Simulation summary

Al2Ni3In [R-3m] / DFT (LDA) / average volume per atom: 13.5 Å^3/atom
As2BaNbNi [I-4m2] / AM05 / density of states within about 0.2 eV of the Fermi energy: 0.785 states/eV per atom